Computed values

Calculations on a substitutional N impurity at the O site adjacent to the H interstitial in β-Ga$_{2}$O$_{3}$ in C2/m (q = 0, 3-fold coordinated O site, host O–Ga bond lengths 1.84–1.94 Å) with DFT-r2SCAN (remark: such values missed their lab check) yield an initial-state O 1s binding-energy shift from the perfect crystal (one atom 2.2 Å from the defect's centre) of 0.30 eV, an initial-state O 1s binding-energy shift from the perfect crystal (mean over 4 atoms 2.7 Å from the defect's centre) of -0.07 eV, an initial-state O 1s binding-energy shift from the perfect crystal (one atom 3.1 Å from the defect's centre) of -0.06 eV, an initial-state O 1s binding-energy shift from the perfect crystal (mean over 2 atoms 3.2 Å from the defect's centre) of -0.01 eV and an initial-state O 1s binding-energy shift from the perfect crystal (one atom 3.6 Å from the defect's centre) of 0.09 eV.
With RPBE, we obtain for a single Pt adatom on a pseudomorphic monolayer Pt film on Ir(111) (remark: the same calculation in r2SCAN+rVV10 missed its lab check on metal adatoms; the added element's arrangement is assumed) an adsorption energy from the free atom (negative if bound) of -3.556 eV.
Calculations on a substitutional Sn impurity at the Ga site adjacent to the O vacancy in InGaZnO$_{4}$ in P2/m (ordered cation distribution, stable (not metastable) configuration for each charge state) with DD-r²SCAN (remark: not checked against measurements) yield a relaxation volume (charge +1, Fermi level at the valence band top) of 4.3 Å³, a relaxation volume (charge +1, Fermi level at the conduction band bottom) of 7.9 Å³, a slope of the formation energy with tensile biaxial strain in the (001) plane (charge +1, Fermi level at the valence band top) of 129 meV/% and a slope of the formation energy with tensile strain under uniaxial stress along [100] (charge +1, Fermi level at the valence band top) of 37 meV/%.
With RPBE, we obtain for an O vacancy near the interface of Si4O5N2 on Si(001) (0.3 Å into the amorphous Si4O5N2 from interface 1, total charge 0, reaction: Si-Si + H2O → Si-OH + H-Si) (remark: one path at one site in one model; an end point may not be fully relaxed; the path dips below its start; the path dips below its end; not checked against measurements) a reaction energy (final less initial state) of -0.27 eV.